Computed values

| formula | space group | case | functional | result |
|---|---|---|---|---|
| BaNb4O6 | P4/mmm, tetragonal | Pb_{Nb} center (5-fold site), 6.25% Pb substitution | HSE06 | DOS within ~0.4 eV of EF 0.145 states/eV per atom |
| Cs2UI6 | Fm-3m | - | PET-OMat-S (machine-learned potential) | arithmetic mean of the Voigt and Reuss shear moduli 4.29 GPa; Young's modulus (Voigt–Reuss–Hill average) 10.71 GPa; stiffness matrix element C11 11.62 GPa; stiffness matrix element C12 4.81 GPa; stiffness matrix element C44 5.01 GPa; max. Γ phonon freq. (computed cell) 142.3 cm^-1 |